| formula | space group | case | functional | result | measured |
|---|---|---|---|---|---|
| GeSc2Se2Te2 | Pmm2 | - | DFT (PBE) | formation energy -0.97 eV/atom | - |
| monoclinic Bi3SbS2TeSe3 | Cm, #8 | freestanding sheet, 1 layer | rev-vdW-DF2 | calculated smallest direct gap 1.151 eV | - |
| TaWO4 | Cmmm | Br substituting for O (next to 2 Ta and 1 W), 12.5% Br | r2SCAN meta-GGA | lattice constant a 7.583 Å; lattice constant b 6.823 Å; lattice constant c 2.978 Å; mean distance from the doped site to its 3 nearest neighbours 2.509 Å; change in volume per atom 12.16 % | - |
| tetragonal NiCuAl2(110) | P4/mmm, #123 | 6.1 Å film | DFT (PBEsol) | density of states within about 0.2 eV of the Fermi level 0.404 states/eV per atom | - |
| tetragonal Na4SnS4(001) | P-421c, #114 | 14.0 Å film | HSE06@PBE | calculated smallest direct gap 3.001 eV | - |
| rhombohedral SrTiO3 | R3m, #160 | - | DFT (PBE) | mean electronic relative permittivity 5.897; long-wavelength refractive index (mean over directions) 2.428; birefringence (extraordinary less ordinary index) -0.060 | SrTiO3 (Pm-3m): electronic permittivity 6.2 (from n squared), refractive index 2.409 (single crystal, at 589 nm, Verneuil boule); SrTiO3 (phase not stated): size of the birefringence 0.0024 (single crystal, fully 18O-substituted, approximate low-temperature maximum, under 1.40 kV/cm along [110], rotating analyzer) |
| orthorhombic CdSnAsP | I212121, #24 | - | DFT (PBEsol) | energy of mixing from CdSnP2 and CdSnAs2 in the I-42d structure 4.482 meV/atom | - |
| TaSi2 | - | (0001)-oriented film, about 9 Å thick, with Sn for the outermost Si | optB86b-vdW | work function 4.29 eV | - |
| tetragonal LaTeF(100) | P4/nmm, #129 | 8.5 Å film | SevenNet-0+D3(BJ) (machine-learned potential) | surface energy 0.81 J/m2 | - |
| Sn4As3 | R-3m | neutral Sn interstitial, 28-atom cell | r2SCAN+rVV10 | density of states within about 0.4 eV of the Fermi level 0.309 states/eV per atom | - |
| hcp Ag | P63/mmc, #194 | - | r2SCAN meta-GGA | density of states within about 0.2 eV of the Fermi level 0.273 states/eV per atom; mean Fermi velocity 13.70 10⁵ m/s | - |
| trigonal Mg2CdO3(10-10) | P-3m1, #164 | 5.4 Å film | PBE+D3 | electron affinity 2.73 eV | - |